| compound | case | theory | remark | initial-state O 1s core-level binding energy shift relative to the pristine crystal for an atom 3.1 Å from the defect center (higher value of 2 inequivalent site types at that distance) [eV] | ΔE_B(O 1s) w.r.t. perfect bulk (initial-state approx., 1 atom, 3.2 Å from defect center) [eV] | ΔE_B(O 1s) w.r.t. perfect bulk (initial-state approx., 1 atom, 3.3 Å from defect center) [eV] | initial-state O 1s core-level binding-energy shift relative to the perfect crystal (single atom 3.6 Å from the defect center, lower value of the 2 inequivalent sites at that distance) [eV] | initial-state O 1s core-level binding energy shift relative to the pristine crystal for an atom 3.6 Å from the defect center (higher value of 2 inequivalent site types at that distance) [eV] | ΔE_B(O 1s) w.r.t. perfect bulk (initial-state approx., 1 atom, 5.4 Å from defect center) [eV] |
|---|---|---|---|---|---|---|---|---|---|
| monoclinic HfO2 | C_{O}-Sn_{Hf} pair, defect charge +2, O site with CN = 3, host d(O–Hf) = 2.04–2.14 Å | r2SCAN | such values missed their lab check | 0.59 | 0.57 | 0.49 | 0.51 | 0.83 | 0.61 |